DFT results

With WC, we obtain for MnAu2Ga (space group Fm-3m) (+1.2% strain applied along the [110] axis) a density of states within about 0.2 eV of the Fermi level of 0.427 states/eV per atom, a mean Fermi velocity of 7.717 10⁵ m/s, a spin polarisation near the Fermi level of -19.77 % and a largest spin moment on one atom of 3.881 μB.